{"formula": "KClF4", "sg": "I4/mcm", "xc": "r2SCAN", "D_calc [g/cm^3]": 2.50, "energy above the convex hull of competing phases [meV/atom]": -97, "atomization energy per atom [eV per atom]": 2.49}
{"formula": "ScVF6", "sg": "Fm-3m", "xc": "r2SCAN+U", "V/N [Å³ per atom]": 15.4}
{"formula": "CoAgAs", "sg": "P21/m", "xc": "r2SCAN+rVV10", "net magnetic moment μ [μ_B/atom]": 0.07}
{"formula": "Hf4O5H6", "sg": "P21/m", "xc": "r2SCAN", "compression modulus [GPa]": 202}
{"formula": "BaScAlTe4", "sg": "I-4", "xc": "r2SCAN+rVV10", "net magnetic moment μ [μ_B/atom]": 0.00}
{"formula": "Ti4MoN4", "sg": "I4/m", "xc": "PBEsol+DMFT at 600 K with a fixed double counting, paramagnetic", "Eg (DMFT, paramagnetic) [eV]": 0.0, "DMFT mass enhancement": 1.16, "linear specific-heat coefficient γ (DMFT, per f.u.) [mJ/(mol K²)]": 9.5, "largest equal-time local moment ⟨m_z²⟩^(1/2) from dynamical mean-field theory (DMFT) [Bohr magnetons]": 1.73, "largest screened local moment along one axis from paramagnetic DMFT [Bohr magnetons]": 0.09}
{"formula": "MoMn5C3", "sg": "Cm", "xc": "PBEsol", "E_f [eV per atom]": -0.05}
{"formula": "Al2Sn3N4", "sg": "P-3m1", "xc": "r2SCAN+rVV10", "remark": "the magnetic order is undecided", "net magnetic moment μ [μ_B/atom]": 0.02}
{"formula": "MgSb2S4", "sg": "Cmc21", "case": "(011) surface", "xc": "r2SCAN+rVV10", "γ_surf [J/m^2]": 0.39}
{"formula": "Ag3GaI4", "sg": "Cmcm", "xc": "r2SCAN", "V/N [Å³ per atom]": 34.4}
{"formula": "SrMo2O5", "sg": "P3m1", "xc": "r2SCAN", "V/N [Å³ per atom]": 12.5}
{"formula": "Fe2TaGa", "sg": "Fm-3m", "xc": "r2SCAN", "net magnetic moment μ [μ_B/atom]": 0.00}
{"formula": "Y2MgTe4", "sg": "Fd-3m", "xc": "an optimally tuned hybrid with spin-orbit coupling", "theoretical Eg [eV]": 1.55}
{"formula": "VOSe", "sg": "C2/m", "xc": "r2SCAN+rVV10", "E_f [eV per atom]": -1.72}
{"formula": "(1 0 0) Mo3B4O15 surface", "sg": "Pm", "xc": "r2SCAN", "remark": "perhaps lowered by a distortion", "γ_surf [J/m^2]": 0.40}
{"formula": "(0 0 1) YCoSi2 surface", "sg": "Immm", "case": "without spin polarization", "xc": "r2SCAN", "γ_surf [J/m^2]": 1.59}